{"compound": "single Cs atom on freestanding 1H-TaS2 monolayer with one S vacancy in the top S layer", "method": "r2SCAN+rVV10 on rev-vdW-DF2 geometries", "remark": "this method missed its lab check; noisy, as this method makes the sheet falsely magnetic; a site away from the opening is lower", "binding energy at the most stable site, relative to the free atom (positive = bound) [eV]": 3.64, "relative energy of the deepest site (zero: adatom on pristine sheet) [eV]": 0.08}